With rev-vdW-DF2, we obtain for the HF* → F* + H* step on Si-terminated NbSi<sub>2</sub>(10-12) carrying a preadsorbed fluorine density of 16.3 per nm² (1.53 nm² surface supercell) (remark: the layer has a lower arrangement that the search missed; the barrier may be too high, as the path starts above the reactants' lowest state; the surface itself rearranges; the layer rearranges into a higher form than its reference, and a lower one may exist; may include a further rebuilding of the surface) a TS F···H distance (bond cleavage) of 1.17 Å, an absolute value of the transition-state imaginary frequency, frozen slab of 900 1/cm, a Q<sub>ads</sub>^TS (Bader, net) of -0.39 e and a ZPE difference between transition state and initial state of -0.14 eV.